Calculated properties

We ran optB86b-vdW on a parallel bilayer of ZrS2 on GaSe in AbbA AbC stacking (site order bottom to top, uppercase = anion, coherently strained layers) (remark: not checked against measurements) and found that its potential step (top vacuum minus bottom vacuum) is -188.4 mV.
When an antiparallel PtSe2 homobilayer with the stacking sequence AbC AcB (P = 4 GPa along the layer normal, ABC notation starting at the bottom, uppercase for anion sites) is calculated with HSE06-D3(BJ) on r2SCAN+rVV10 geometries (remark: not checked against measurements), the potential step (top vacuum minus bottom vacuum) is 143.6 mV.
When the H-MoSTe/WSe2 heterobilayer with AbA BaB stacking (top layer S-Mo-Te from the bottom up) (site order bottom to top, uppercase = anion, coherently strained layers) is calculated with rev-vdW-DF2 in Quantum ESPRESSO on VASP's geometries (remark: not checked against measurements; a Janus layer's step is sensitive to this code's pseudopotentials), the potential step (top vacuum minus bottom vacuum) is 1320.9 mV.
When a parallel bilayer of WSi2N4 on MoSi2N4 in AbBcBbA BcCaCcB stacking (sites lettered from the bottom, anions in capitals, strained to a common lattice) is calculated with HSE06-D3(BJ) on r2SCAN+rVV10 geometries (remark: not checked against measurements), the potential step (top vacuum minus bottom vacuum) is 127.7 mV.
When a parallel bilayer of HfSe2 on GaSe in AbbA AbC stacking (site order bottom to top, uppercase = anion, coherently strained layers) is calculated with optB86b-vdW (remark: not checked against measurements), the potential step (top vacuum minus bottom vacuum) is -127.1 mV.
When a parallel bilayer of CdI2-type ZnCl2 on H-MoTe2 midway between AbA BcA and AbA CaB stacking (site order bottom to top, uppercase = anion, coherently strained layers) is calculated with rev-vdW-DF2 (remark: not checked against measurements), the potential step (top vacuum minus bottom vacuum) is 115.1 mV.
We ran rev-vdW-DF2 in Quantum ESPRESSO on VASP's geometries on the WSSe/MoSe2 heterobilayer with AbA BcB stacking (top layer S-W-Se from the bottom up) (site order bottom to top, uppercase = anion, coherently strained layers) (remark: not checked against measurements; a Janus layer's step is sensitive to this code's pseudopotentials) and found that its potential step (top vacuum minus bottom vacuum) is 525.1 mV.
We ran HSE06-D3(BJ) on r2SCAN+rVV10 geometries on a 5-layer stack of WSe2 in AbA BaB AcA CaC AcA stacking (atomic planes listed from the bottom, A/B/C for anions and a/b/c for cations) (remark: not checked against measurements) and found that its potential step (top vacuum minus bottom vacuum) is -45.7 mV and its out-of-plane polarization P_2D (positive upward) is -0.405 pC/m.
We ran HSE06-D3(BJ) on r2SCAN+rVV10 geometries on a bilayer of GaSe-type In2SSe (Se-In-In-S from the bottom) on InSe in AbbA CbbC stacking (sites lettered from the bottom, anions in capitals, strained to a common lattice) (remark: not checked against measurements) and found that its potential step (top vacuum minus bottom vacuum) is -182.1 mV.
When a bilayer of WSSe (S-W-Se from the bottom) on MoSSe (S-Mo-Se from the bottom) midway between AbA BaB and AbA CbC stacking (site order bottom to top, uppercase = anion, coherently strained layers) is calculated with rev-vdW-DF2 (remark: not checked against measurements), the potential step (top vacuum minus bottom vacuum) is 1410.6 mV.
We ran HSE06-D3(BJ) on r2SCAN+rVV10 geometries on a parallel bilayer of BN in Ab Bc stacking (under a vertical pressure of 4 GPa, sites lettered from the bottom, anions in capitals) (remark: not checked against measurements) and found that its potential step (top vacuum minus bottom vacuum) is 205.8 mV.
When an antiparallel stack of one upper SnS2 layer and one lower GaSe layer with the AbbA BaC stacking pattern (site order bottom to top, uppercase = anion, coherently strained layers) is calculated with rev-vdW-DF2 (remark: not checked against measurements), the potential step (top vacuum minus bottom vacuum) is -142.4 mV, the interlayer shear phonon frequency with the layers treated as rigid is 16.0 cm⁻¹ and the out-of-plane rigid-layer mode frequency is 29.8 cm⁻¹.
We ran rev-vdW-DF2 on an AbA BcB-stacked MoSe2 bilayer at 0° twist (biaxial strain ε = -2%, site order: bottom to top, uppercase = anion) (remark: not checked against measurements) and found that its potential step (top vacuum minus bottom vacuum) is -46.6 mV, its interlayer shear phonon frequency with the layers treated as rigid is 17.3 cm⁻¹, its out-of-plane rigid-layer mode frequency is 29.1 cm⁻¹, its splitting between the two highest valence bands at K is 51 meV and its difference in mean electrostatic potential at the atomic sites (upper layer minus lower) is -43.6 mV.
We ran HSE06-D3(BJ) on r2SCAN+rVV10 geometries on an AbA BcB-stacked WS2 bilayer at 0° twist (P = 1 GPa along the layer normal, ABC notation starting at the bottom, uppercase for anion sites) (remark: not checked against measurements) and found that its potential step (top vacuum minus bottom vacuum) is -62.4 mV.
We ran rev-vdW-DF2 on an AbA BcB-stacked MoS2 bilayer at 0° twist (biaxial strain ε = -1%, site order: bottom to top, uppercase = anion) (remark: not checked against measurements) and found that its potential step (top vacuum minus bottom vacuum) is -59.3 mV, its interlayer shear phonon frequency with the layers treated as rigid is 22.3 cm⁻¹, its out-of-plane rigid-layer mode frequency is 36.7 cm⁻¹, its splitting between the two highest valence bands at K is 64 meV and its difference in mean electrostatic potential at the atomic sites (upper layer minus lower) is -57.0 mV.
When a parallel bilayer of CdI2-type PbCl2 on InSe midway between AbbA BcA and AbbA CaB stacking (site order bottom to top, uppercase = anion, coherently strained layers) is calculated with optB86b-vdW (remark: not checked against measurements), the potential step (top vacuum minus bottom vacuum) is 56.4 mV.
We ran optB86b-vdW on bilayer α-In2Se3 with AcBbA BcCaB stacking (tetrahedral sides facing each other) (P = 1 GPa along the layer normal, ABC notation starting at the bottom, uppercase for anion sites) (remark: not checked against measurements; a layer's own planes slip at some shifts, so it may keep its form only by symmetry) and found that its potential step (top vacuum minus bottom vacuum) is -14.4 mV, its interlayer shear phonon frequency with the layers treated as rigid is 15.2 cm⁻¹, its out-of-plane rigid-layer mode frequency is 26.9 cm⁻¹ and its difference in mean electrostatic potential at the atomic sites (upper layer minus lower) is -14.5 mV.
We ran HSE06-D3(BJ) on r2SCAN+rVV10 geometries on InSe (3 ML, AbbA BccB CaaC stacking) (atomic planes listed from the bottom, A/B/C for anions and a/b/c for cations) (remark: not checked against measurements) and found that its potential step (top vacuum minus bottom vacuum) is 1.4 mV and its out-of-plane polarization P_2D (positive upward) is 0.012 pC/m.
We ran rev-vdW-DF2 in Quantum ESPRESSO on VASP's geometries on the MoSSe/MoSe2 heterobilayer with AbA BcB stacking (top layer Se-Mo-S from the bottom up) (site order bottom to top, uppercase = anion, coherently strained layers) (remark: not checked against measurements; a Janus layer's step is sensitive to this code's pseudopotentials) and found that its potential step (top vacuum minus bottom vacuum) is -717.1 mV.
When an antiparallel bilayer of SnSe2 on ZrSe2 midway between AbC AcB and AbC BaC stacking (site order bottom to top, uppercase = anion, coherently strained layers) is calculated with HSE06-D3(BJ) on r2SCAN+rVV10 geometries (remark: not checked against measurements), the potential step (top vacuum minus bottom vacuum) is 11.9 mV.
We ran rev-vdW-DF2 on a 180°-twisted heterobilayer of HfS2 atop ZrS2 with the stacking sequence AbC BaC (site order bottom to top, uppercase = anion, coherently strained layers) (remark: not checked against measurements) and found that its potential step (top vacuum minus bottom vacuum) is -25.3 mV, its interlayer shear phonon frequency with the layers treated as rigid is 14.7 cm⁻¹ and its out-of-plane rigid-layer mode frequency is 35.8 cm⁻¹.
When an antiparallel bilayer of boron phosphide on WS2 in AbA Cb stacking (site order bottom to top, uppercase = anion, coherently strained layers) is calculated with optB86b-vdW (remark: not checked against measurements), the potential step (top vacuum minus bottom vacuum) is 227.3 mV, the interlayer shear phonon frequency with the layers treated as rigid is 29.3 cm⁻¹ and the out-of-plane rigid-layer mode frequency is 56.9 cm⁻¹.
We ran rev-vdW-DF2 on a bilayer of α-In2Se3-type In2S3 (fourfold side down) in AbBcA CaAbC stacking (atomic planes listed from the bottom, A/B/C for anions and a/b/c for cations) (remark: not checked against measurements; rough, as the gap is nearly or fully closed; a layer's own planes slip at some shifts, so it may keep its form only by symmetry) and found that its potential step (top vacuum minus bottom vacuum) is -2557.2 mV, its interlayer shear phonon frequency with the layers treated as rigid is 13.8 cm⁻¹ and its out-of-plane rigid-layer mode frequency is 25.8 cm⁻¹.
When a 180°-twisted heterobilayer of HfSe2 atop ZrSe2 with the stacking sequence AbC AcB (site order bottom to top, uppercase = anion, coherently strained layers) is calculated with rev-vdW-DF2 (remark: not checked against measurements), the potential step (top vacuum minus bottom vacuum) is 120.8 mV, the interlayer shear phonon frequency with the layers treated as rigid is 13.1 cm⁻¹ and the out-of-plane rigid-layer mode frequency is 29.9 cm⁻¹.
When an antiparallel stack of one upper CdBr2 layer and one lower InSe layer with the AbbA BaC stacking pattern (site order bottom to top, uppercase = anion, coherently strained layers) is calculated with rev-vdW-DF2 (remark: not checked against measurements), the potential step (top vacuum minus bottom vacuum) is 56.7 mV, the interlayer shear phonon frequency with the layers treated as rigid is 12.2 cm⁻¹ and the out-of-plane rigid-layer mode frequency is 24.8 cm⁻¹.
We ran rev-vdW-DF2 on an antiparallel HfS2 homobilayer with the stacking sequence AbC AcB (biaxial strain ε = -4%, site order: bottom to top, uppercase = anion) (remark: not checked against measurements) and found that its potential step (top vacuum minus bottom vacuum) is 84.4 mV, its interlayer shear phonon frequency with the layers treated as rigid is 13.3 cm⁻¹, its out-of-plane rigid-layer mode frequency is 32.1 cm⁻¹ and its difference in mean electrostatic potential at the atomic sites (upper layer minus lower) is 71.9 mV.
We ran rev-vdW-DF2 in Quantum ESPRESSO on VASP's geometries on a WSSe/WSe2 heterobilayer with AbA BaB stacking (WSSe on top, S-W-Se from bottom to top) (site order bottom to top, uppercase = anion, coherently strained layers) (remark: not checked against measurements; a Janus layer's step is sensitive to this code's pseudopotentials) and found that its potential step (top vacuum minus bottom vacuum) is 566.6 mV.
We ran HSE06-D3(BJ) on r2SCAN+rVV10 geometries on an antiparallel bilayer of GaS on H-MoTe2 in AbA BaaB stacking (site order bottom to top, uppercase = anion, coherently strained layers) (remark: not checked against measurements) and found that its potential step (top vacuum minus bottom vacuum) is 28.2 mV.
We ran HSE06-D3(BJ) on r2SCAN+rVV10 geometries on monolayer SnSe2 on monolayer HfSe2 (parallel, AbC AbC stacking) (site order bottom to top, uppercase = anion, coherently strained layers) (remark: not checked against measurements) and found that its potential step (top vacuum minus bottom vacuum) is -33.4 mV.
When a bilayer of MoSSe (S-Mo-Se from the bottom) midway between AbA BcB and AbA CaC stacking (sites lettered from the bottom, anions in capitals) is calculated with optB86b-vdW (remark: not checked against measurements), the potential step (top vacuum minus bottom vacuum) is 1397.9 mV.
When a parallel bilayer of PtSe2 on HfS2 midway between AbC AbC and AbC BcA stacking (site order bottom to top, uppercase = anion, coherently strained layers) is calculated with rev-vdW-DF2 (remark: not checked against measurements), the potential step (top vacuum minus bottom vacuum) is 21.1 mV.
We ran optB86b-vdW on a parallel bilayer of PtSe2 on ZrS2 in AbC CaB stacking (site order bottom to top, uppercase = anion, coherently strained layers) (remark: not checked against measurements) and found that its potential step (top vacuum minus bottom vacuum) is 176.4 mV.